* ZB InP, substitutional magnesium impurity at the indium site (MgIn), ground-state configuration in each charge state: r²SCAN triply degenerate eigenvalue of the elastic dipole tensor (q = -1, EF = Ev, > 0 for dilatation of the crystal) -1.4 eV